Simulation summary

amorphous InGaZnO4 of low density (4.75 g/cm³), O atom (bonded to 2 In, 1 Ga and 1 Zn; 2.34 Å from the defect) at an O vacancy (charge +2; the missing O was bonded to 3 In; nearest metals In at 2.3 Å, In at 2.5 Å, In at 2.7 Å, Ga at 3.2 Å and Ga at 3.6 Å) | r²SCAN (remark: such values missed their lab check; a learned potential made the glass) | quadrupole coupling C_Q of ¹⁷O 1.95 MHz | field-gradient asymmetry η 0.14
amorphous Ga₂O₃ (a-Ga₂O₃), O atom (bonded to 3 Ga; 3.39 Å from the defect) (the lower in coupling of 2 such) at an O vacancy (charge 0; the missing O was bonded to 3 Ga; nearest metals Ga at 1.7 Å, Ga at 1.9 Å, Ga at 3.1 Å, Ga at 3.2 Å and Ga at 3.7 Å) | LAK on r2SCAN geometries (remark: such values missed their lab check; a learned potential made the glass; includes a lasting rearrangement of the glass) | quadrupole coupling C_Q of ¹⁷O 4.71 MHz
amorphous In-Ga-Zn oxide (In:Ga:Zn = 4:2:3), O atom (bonded to 2 In, 1 Ga and 1 Zn; 3.15 Å from the defect) at interstitial H (charge -1; as a hydroxyl; nearest metals In at 2.6 Å, In at 2.7 Å, In at 3.0 Å, Zn at 3.0 Å and In at 3.2 Å) | r²SCAN (remark: such values missed their lab check; a learned potential made the glass; metals trap two of the electrons, and in HSE06 such forms are almost never as stable as charge +1) | quadrupole coupling C_Q of ¹⁷O -2.51 MHz | field-gradient asymmetry η 0.88
amorphous oxide of In and Zn in the atomic ratio 1:1, O atom (bonded to 1 In and 3 Zn at 1.98 to 2.16 Å), pristine structure from quench run 2 | HSE06 on r2SCAN geometries (remark: such values missed their lab check; a learned potential made the glass) | quadrupole coupling C_Q of ¹⁷O 0.97 MHz
amorphous In-Zn oxide (In:Zn = 1:2), O atom (bonded to 3 In and 1 Zn; 3.71 Å from the defect) at an O vacancy (charge +2; the missing O was bonded to 4 In; nearest metals In at 2.4 Å, In at 2.4 Å, In at 2.5 Å, In at 2.7 Å and Zn at 3.0 Å) | r²SCAN (remark: such values missed their lab check; a learned potential made the glass; the structure isn't a minimum in HSE06) | quadrupole coupling C_Q of ¹⁷O 2.61 MHz | field-gradient asymmetry η 0.68
a-In–Ga–Zn–O with cation ratio In:Ga:Zn = 10:1:1, O atom (bonded to 3 In and 1 Zn; 2.90 Å from the defect) at interstitial H (charge +1; as a hydroxyl; nearest metals Zn at 2.2 Å, In at 2.6 Å, In at 2.7 Å, In at 2.8 Å and In at 2.9 Å) | LAK on r2SCAN geometries (remark: such values missed their lab check; a learned potential made the glass; the sign means little, as η is near 1) | quadrupole coupling C_Q of ¹⁷O -0.79 MHz
a-In–Ga–Zn–O with cation ratio In:Ga:Zn = 5:1:3, O atom (bonded to 3 In and 1 Zn; 2.80 Å from the defect) at interstitial H (charge +1; as a hydroxyl; nearest metals In at 2.5 Å, In at 2.6 Å, In at 2.7 Å, In at 2.7 Å and In at 3.0 Å) | HSE06 on r2SCAN geometries (remark: such values missed their lab check; a learned potential made the glass) | quadrupole coupling C_Q of ¹⁷O 3.96 MHz
a-In–Ga–Zn–O with cation ratio In:Ga:Zn = 2:1:3, O atom (bonded to 3 In and 1 Zn; 2.73 Å from the defect) at an O vacancy holding one H (charge -1; as H on metal; the missing O was bonded to 2 In and 1 Zn; nearest metals Zn at 1.8 Å, In at 2.1 Å, In at 2.3 Å, In at 3.3 Å and In at 3.4 Å) | LAK on r2SCAN geometries (remark: such values missed their lab check; a learned potential made the glass; metals trap two of the electrons, and in HSE06 such forms are almost never as stable as charge +1; includes a lasting rearrangement of the glass) | quadrupole coupling C_Q of ¹⁷O 1.70 MHz
a-In–Ga–Zn–O with cation ratio In:Ga:Zn = 2:1:1, O atom (bonded to 3 In and 1 Ga at 1.91 to 2.36 Å), pristine structure from quench run 3 | LAK on r2SCAN geometries (remark: such values missed their lab check; a learned potential made the glass) | quadrupole coupling C_Q of ¹⁷O 3.08 MHz
amorphous oxide of Ga and Zn in the atomic ratio 1:1, O atom (bonded to 2 Ga and 1 Zn at 1.84 to 2.00 Å), pristine structure from quench run 1 | r²SCAN (remark: such values missed their lab check; a learned potential made the glass) | quadrupole coupling C_Q of ¹⁷O 5.74 MHz | field-gradient asymmetry η 0.12
a-In–Ga–Zn–O with cation ratio In:Ga:Zn = 3:2:1, O atom (bonded to 1 In, 1 Ga and 1 Zn; 3.60 Å from the defect) at an O vacancy holding one H (charge +1; as H on metal; the missing O was bonded to 2 In and 1 Zn; nearest metals In at 1.9 Å, Zn at 2.3 Å, In at 2.6 Å, Ga at 2.9 Å and Ga at 3.3 Å) | HSE06 on r2SCAN geometries (remark: such values missed their lab check; a learned potential made the glass; includes a lasting rearrangement of the glass) | quadrupole coupling C_Q of ¹⁷O 4.14 MHz
a-In–Ga–Zn–O with cation ratio In:Ga:Zn = 1:1:2, O atom (bonded to 2 Ga and 1 Zn; 2.83 Å from the defect) at an O vacancy holding one H (charge +1; as H on metal; the missing O was bonded to 1 Ga and 2 Zn; nearest metals Ga at 1.8 Å, Zn at 2.0 Å, Zn at 2.5 Å, Zn at 3.5 Å and Zn at 3.7 Å) | LAK on r2SCAN geometries (remark: such values missed their lab check; a learned potential made the glass) | quadrupole coupling C_Q of ¹⁷O 5.30 MHz
amorphous oxide of In and Ga in the atomic ratio 3:1, O atom (bonded to 1 In and 2 Ga; 3.00 Å from the defect) at an O vacancy holding two H (charge 0; as two H on metals; the missing O was bonded to 1 In and 2 Ga; nearest metals Ga at 1.9 Å, Ga at 2.0 Å, In at 2.3 Å, In at 3.2 Å and Ga at 3.2 Å) | HSE06 on r2SCAN geometries (remark: such values missed their lab check; a learned potential made the glass) | quadrupole coupling C_Q of ¹⁷O 4.61 MHz
a-In–Ga–Zn–O with cation ratio In:Ga:Zn = 2:3:1, O atom (bonded to 3 In; 2.62 Å from the defect) at an O vacancy holding one H (charge -1; as H on metal; the missing O was bonded to 2 In, 1 Ga and 1 Zn; nearest metals In at 1.5 Å, In at 1.8 Å, In at 2.6 Å, In at 2.8 Å and Ga at 3.4 Å) | r²SCAN (remark: such values missed their lab check; a learned potential made the glass; metals trap two of the electrons, and in HSE06 such forms are almost never as stable as charge +1) | quadrupole coupling C_Q of ¹⁷O 5.54 MHz | field-gradient asymmetry η 0.59
amorphous oxide of Ga and Zn in the atomic ratio 2:1, O atom (bonded to 3 Ga at 1.88 to 1.92 Å), pristine structure from quench run 2 | LAK on r2SCAN geometries (remark: such values missed their lab check; a learned potential made the glass) | quadrupole coupling C_Q of ¹⁷O 5.80 MHz
amorphous In₂O₃ (a-In₂O₃), O atom (bonded to 4 In; 2.66 Å from the defect) at an O vacancy (charge +2; the missing O was bonded to 4 In; nearest metals In at 2.3 Å, In at 2.5 Å, In at 2.5 Å, In at 2.6 Å and In at 3.1 Å) | HSE06 on r2SCAN geometries (remark: such values missed their lab check; a learned potential made the glass) | quadrupole coupling C_Q of ¹⁷O -3.26 MHz
a-In–Ga–Zn–O with cation ratio In:Ga:Zn = 5:1:6, O atom (bonded to 2 In and 1 Ga; 3.86 Å from the defect) at an O vacancy holding one H (charge -1; as H on metal; the missing O was bonded to 1 In, 1 Ga and 1 Zn; nearest metals Ga at 1.8 Å, Zn at 2.1 Å, In at 2.7 Å, In at 3.0 Å and Zn at 3.0 Å) | r²SCAN (remark: such values missed their lab check; a learned potential made the glass; it may ionize in a larger cell; metals trap two of the electrons, and in HSE06 such forms are almost never as stable as charge +1; includes a lasting rearrangement of the glass) | quadrupole coupling C_Q of ¹⁷O 4.73 MHz | field-gradient asymmetry η 0.64
amorphous oxide of In and Zn in the atomic ratio 1:3, O atom (bonded to 1 In and 3 Zn at 1.92 to 2.33 Å), pristine structure from quench run 3 | r2SCAN with semicore states (remark: such values missed their lab check; a learned potential made the glass) | quadrupole coupling C_Q of ¹⁷O 1.90 MHz
a-In–Ga–Zn–O with cation ratio In:Ga:Zn = 2:1:2, O atom (bonded to 2 In and 1 Ga; 2.67 Å from the defect) at an O vacancy (charge +2; the missing O was bonded to 2 In, 1 Ga and 1 Zn; nearest metals Zn at 1.9 Å, Ga at 2.0 Å, In at 2.4 Å, In at 2.6 Å and Ga at 3.3 Å) | r²SCAN (remark: such values missed their lab check; a learned potential made the glass) | quadrupole coupling C_Q of ¹⁷O 6.87 MHz | field-gradient asymmetry η 0.24
a-In–Ga–Zn–O with cation ratio In:Ga:Zn = 1:2:1, O atom (bonded to 3 Ga at 1.83 to 2.08 Å), pristine structure from quench run 2 | HSE06 on r2SCAN geometries (remark: such values missed their lab check; a learned potential made the glass) | quadrupole coupling C_Q of ¹⁷O 5.74 MHz
amorphous oxide of In and Ga in the atomic ratio 1:1, O atom (bonded to 4 In; 3.99 Å from the defect) at interstitial H (charge -1; as H on metal; nearest metals In at 1.9 Å, In at 2.3 Å, In at 2.7 Å, In at 3.2 Å and Ga at 3.4 Å) | LAK on r2SCAN geometries (remark: such values missed their lab check; a learned potential made the glass; usually not the lowest form at this charge) | quadrupole coupling C_Q of ¹⁷O -2.15 MHz
amorphous oxide of Ga and Zn in the atomic ratio 1:5, O atom (bonded to 4 Zn; 3.96 Å from the defect) at interstitial H (charge +1; as a hydroxyl; nearest metals Zn at 2.4 Å, Zn at 2.6 Å, Zn at 2.6 Å, Zn at 3.0 Å and Ga at 3.0 Å) | HSE06 on r2SCAN geometries (remark: such values missed their lab check; a learned potential made the glass) | quadrupole coupling C_Q of ¹⁷O -1.49 MHz
a-In–Ga–Zn–O with cation ratio In:Ga:Zn = 1:3:2, O atom (bonded to 2 Ga and 1 Zn; 3.81 Å from the defect) (the lower in coupling of 2 such) at an O vacancy holding one H (charge -1; as H on metal; the missing O was bonded to 3 Ga; nearest metals Ga at 1.4 Å, In at 2.1 Å, Zn at 2.4 Å, Ga at 3.3 Å and Ga at 3.4 Å) | LAK on r2SCAN geometries (remark: such values missed their lab check; a learned potential made the glass; metals trap two of the electrons, and in HSE06 such forms are almost never as stable as charge +1) | quadrupole coupling C_Q of ¹⁷O -5.95 MHz
amorphous In-Ga oxide (In:Ga = 1:2), O atom (bonded to 3 In and 1 Ga; 3.90 Å from the defect) at interstitial H (charge +1; as a hydroxyl; nearest metals Ga at 2.3 Å, In at 2.5 Å, In at 2.5 Å, Ga at 2.7 Å and Ga at 2.9 Å) | r²SCAN (remark: such values missed their lab check; a learned potential made the glass) | quadrupole coupling C_Q of ¹⁷O -3.15 MHz | field-gradient asymmetry η 0.74
amorphous oxide of In and Zn in the atomic ratio 5:1, O atom (bonded to 3 In and 1 Zn; 3.10 Å from the defect) at interstitial H (charge -1; as H on metal; nearest metals Zn at 1.6 Å, In at 1.9 Å, In at 2.9 Å, Zn at 3.1 Å and In at 3.5 Å) | HSE06 on r2SCAN geometries (remark: such values missed their lab check; a learned potential made the glass; usually not the lowest form at this charge) | quadrupole coupling C_Q of ¹⁷O 1.31 MHz